formula, system, method, remark, result
α-gallium nitride, "Al incorporated on the Ga sublattice paired with a Be interstitial defect, charge +2, Cs symmetry, local vibrational mode: the 6th highest of 10 found about its light atoms, in a phonon gap", r²SCAN, "its lab check passed, but had no case like this; further local modes may be missing", Δω_harm (¹⁴N → ¹⁵N at an N site 1.67 Å from the defect Be) -5.0 cm⁻¹
4H-silicon carbide, "Al incorporated on the Si sublattice paired with an O interstitial defect, 4H polytype, charge 0, Cs symmetry, local vibrational mode: the highest of 2, mainly a stretch of C-O", r²SCAN, -, isotopic shift in harmonic frequency when the defect's ¹⁶O is replaced by ¹⁸O -29.7 cm⁻¹; change in harmonic vibrational frequency when carbon-13 replaces one carbon-12 atom 1.38 Å from the defect's oxygen -25.7 cm⁻¹